formula & symmetry & system & method & remark & formation energy [eV] \\
\hline
stillwellite-type LaBSiO$_5$ & P3$_1$, #144 & neutral He interstitial (He$_\text{i}$), 24-atom cell, from the pure elements & SevenNet-l3i5 (machine-learned potential) & - & 1.0 \\
TiNi$_2$Te$_3$ & P2$_1$/m, #11 & neutral antisite Ti on the Te sublattice (Ti$_\text{Te}$) (next to 2 Ni and 2 Ti), 24-atom cell, from the pure elements & HSE06 & doubtful: it includes the strain energy of another functional's geometry & 2.6 \\
Ga3AlSe4 & P63mc & neutral Al vacancy, 48-atom cell, from the pure elements & r2SCAN+D3(BJ)-ATM & doubtful: it includes the strain energy of another functional's geometry & 3.4 \\
YNbSn & P4/nmm, #129 & neutral interstitial Y (Y$_\text{i}$), 24-atom cell, from the pure elements & optB88-vdW & doubtful: it includes the strain energy of another functional's geometry & 3.6 \\
Cu$_2$HgGeSe$_2$Te$_2$ & Fmm2, #42 & neutral antisite Se on the Ge sublattice (Se$_\text{Ge}$), 32-atom cell, from the pure elements & r²SCAN & - & 1.6 \\
CsNaPbF$_6$ & P312, #149 & neutral interstitial F (F$_\text{i}$), 27-atom cell, from the pure elements & HSE06 & - & 0.7 \\
CaSb2S4 & P1 & neutral S interstitial, 28-atom cell, from the pure elements & vdW-DF2 & - & 0.4 \\
La$_{12}$InSn$_3$ & P4/mmm, #123 & neutral O interstitial (O$_\text{i}$), 32-atom cell, from the pure elements & r2SCAN+D3(BJ) & doubtful: it includes the strain energy of another functional's geometry & -4.3 \\
SrAg7Zn5 & C2 & neutral Ag vacancy (next to 7 Ag, 1 Sr and 6 Zn), 26-atom cell, from the pure elements & r²SCAN & - & 0.9 \\
Ga$_3$AsSb$_2$ & Pmm2, #25 & neutral Li interstitial (Li$_\text{i}$), 24-atom cell, from the pure elements & PBEsol & doubtful & -0.3 \\
Hf$_2$Ta$_3$NbC$_6$ & P$\bar{1}$, #2 & neutral antisite Ta on the Hf sublattice (Ta$_\text{Hf}$), 24-atom cell, from the pure elements & r²SCAN & - & 1.0 \\
Hf5IrNi2 & Fmmm & neutral Ir vacancy, 32-atom cell, from the pure elements & HSE06 & doubtful: it includes the strain energy of another functional's geometry & 4.4 \\
HfCoAl$_5$ & P4/mmm, #123 & neutral Co-site vacancy (V$_\text{Co}$), 28-atom cell, from the pure elements & vdW-DF-cx & doubtful: it includes the strain energy of another functional's geometry & 2.2 \\
In3Ga2Al2As7 & I-4m2 & neutral Al-on-Ga antisite, 28-atom cell, from the pure elements & PET-OMAD-S (machine-learned potential) & - & -0.2 \\
Ta5NbC6 & P-3m1 & neutral Ta-on-Nb antisite, 48-atom cell, from the pure elements & r²SCAN & - & -0.1 \\
MgPb$_3$S$_4$ & R$\bar{3}$m, #166 & neutral S-site vacancy (V$_\text{S}$) (next to 6 Pb), 32-atom cell, from the pure elements & PET-OMat-S (machine-learned potential) & - & 2.1 \\
CaGeN & P4/nmm, #129 & neutral Ge-site vacancy (V$_\text{Ge}$), 24-atom cell, from the pure elements & HSE06 & doubtful: it includes the strain energy of another functional's geometry & 2.1 \\
Ca$_3$Ni$_2$Zn$_2$Sb$_4$ & P$\bar{3}$m1, #164 & neutral Sb-site vacancy (V$_\text{Sb}$) (4-fold site), 33-atom cell, from the pure elements & LDA & doubtful: it includes the strain energy of another functional's geometry & 1.7 \\
Ti6PtNiSi8 & Pm & neutral Pt-on-Si antisite (site 4 of 8), 32-atom cell, from the pure elements & PET-OMat-S (machine-learned potential) & - & -0.8 \\
Pt5NiGe3 & Cm & neutral Ge-on-Pt antisite (site 3 of 3), 27-atom cell, from the pure elements & HSE06 & doubtful: it includes the strain energy of another functional's geometry & 2.6 \\
Hf4FeZn3 & P4/mmm & neutral Hf vacancy (14-fold site), 32-atom cell, from the pure elements & PBEsol & - & 2.4 \\
HfZrGe$_2$ & R$\bar{3}$m, #166 & neutral Ge-site vacancy (V$_\text{Ge}$), 52-atom cell, from the pure elements & optB88-vdW & doubtful: it includes the strain energy of another functional's geometry & 2.7 \\
BaMg$_3$Ga$_2$ & P$\bar{1}$, #2 & neutral Mg-site vacancy (V$_\text{Mg}$) (next to 3 Ga and 6 Mg), 36-atom cell, from the pure elements & PBEsol & - & 1.3 \\
In2STe2 & Fdd2 & neutral In vacancy, 30-atom cell, from the pure elements & r2SCAN+D3(BJ) & doubtful: it includes the strain energy of another functional's geometry & 2.4 \\
BaO6PdSb & P312, No. 149 & Pd_i^{0} defect, 27-site supercell, all Δμ = 0 relative to the elemental phases & PBEsol & - & -2.0 \\
Sc$_2$GaAl$_2$N$_5$ & Imm2, #44 & neutral interstitial Ga (Ga$_\text{i}$), 50-atom cell, from the pure elements & LDA & doubtful: it includes the strain energy of another functional's geometry & 5.7 \\
HfNbN2 & Pbcm & neutral Nb-on-Hf antisite, 32-atom cell, from the pure elements & r2SCAN+SOC & doubtful: it includes the strain energy of another functional's geometry & 1.2 \\
BaPd$_4$BiP$_2$ & P4/mmm, #123 & neutral P-site vacancy (V$_\text{P}$), 32-atom cell, from the pure elements & r²SCAN & doubtful & 1.9 \\
IrNiCu$_2$Al$_4$ & Cmm2, #35 & neutral antisite Ir on the Cu sublattice (Ir$_\text{Cu}$), 32-atom cell, from the pure elements & AM05 & doubtful: it includes the strain energy of another functional's geometry & -1.3 \\
ZrTi2MoN2 & P2/m & neutral Ti-on-Mo antisite, 24-atom cell, from the pure elements & HSE06 & doubtful: it includes the strain energy of another functional's geometry & -1.4 \\
MgZn$_7$SeTe$_7$ & Cm, #8 & neutral Te-site vacancy (V$_\text{Te}$) (site 7 of 7), 32-atom cell, from the pure elements & PBEsol & doubtful: it relaxed to a cell whose proportions differ from the given one's by over 8% & 3.1 \\
ScPdZn$_4$ & F$\bar{4}$3m, #216 & neutral H interstitial (H$_\text{i}$), 24-atom cell, from the pure elements & r²SCAN & - & 0.7 \\